DFT results

We ran vdW-DF2 on AlO [Imm2] (-3% biaxial strain in the (010) plane, other dimensions held) and found that its theoretical bandgap is 2.7 eV.
When orthorhombic MgV₂O₅ [Cmcm, No. 63] (uniaxially strained by +1.2% along [001]) is calculated with vdW-DF-cx, the theoretical bandgap is 0.5 eV.
When HgGe3C2 [P3m1] (on the lattice of PbGe3C2) is calculated with DFT-PBEsol, the theoretical bandgap is 0.0 eV.
We ran DD-r2SCANH on tetragonal ordered Ga₀.₂Al₀.₈N [I4̄, No. 82] and found that its theoretical bandgap is 5.4 eV.
When tetragonal RhPtCuAl₆ [P4mm, No. 99] is calculated with DFT-r2SCAN, the theoretical bandgap is 0.0 eV.
When FePd8 [I4/mmm] (no spin) is calculated with DFT-r2SCAN, the theoretical bandgap is 0.0 eV.
When triclinic C₁₀H₁₀Br₂N₂ [P1̄, No. 2] (at 2 gigapascals) is calculated with HSE06+D3(BJ), the theoretical bandgap is 2.1 eV.
When Sn3PtS7Te [R3m] is calculated with DFT-HSE06, the theoretical bandgap is 1.1 eV.
When monoclinic Y₄Au₄SiGe₃ [Cm, No. 8] ((010) in-plane biaxial strain of +1.2%) is calculated with HISS, the theoretical bandgap is 0.0 eV.
We ran r2SCAN+D3(BJ) on triclinic HfTiV₂Se₂Te₆ [P1, No. 1] and found that its theoretical bandgap is 0.0 eV.
We ran HSE06+D3(BJ) on trigonal W₂VSe₄Te₂ [P3m1, No. 156] (-3% (0001) biaxial strain, out-of-plane dimension fixed) and found that its theoretical bandgap is 0.0 eV.
When TiNbF6 [Fm-3m] is calculated with DFT-PBEsol, the theoretical bandgap is 0.0 eV.